{"compound": "ScZrTiNbC4", "space_group": "#74", "method": "HSE12s+SOC", "calculated energy gap [eV]": 0.00}
{"compound": "AgCu4Al2", "system": "(100) film, about 8 Å thick (on the ordered crystal's own axes), with Ni for the outermost Ag", "method": "HSE06 hybrid DFT", "calculated energy gap [eV]": 0.00}
{"compound": "Sc2Te3", "space_group": "#167", "method": "GW (G0W0@r2SCAN)", "calculated energy gap [eV]": 1.40}
{"compound": "TiSn2S2SeTe3", "space_group": "P1", "method": "MS-B86bl", "calculated energy gap [eV]": 0.00}
{"compound": "W4Ni9", "space_group": "#166", "system": "(10-11) face, 3.9 Å film", "method": "HSE06 hybrid DFT", "calculated energy gap [eV]": 0.00}
{"compound": "Mo3CoNi2Si3", "space_group": "Imm2", "system": "(100) surface, 3.7 Å film", "method": "DFT (PBEsol)", "calculated energy gap [eV]": 0.00}
{"compound": "Sc2Pt4Zn3", "space_group": "#12", "method": "DFT (PBEsol)", "calculated energy gap [eV]": 0.00}
{"compound": "BaSiSe3", "space_group": "C2/m", "system": "(001) surface, 16.0 Å film", "method": "DFT (PBEsol)", "calculated energy gap [eV]": 2.16}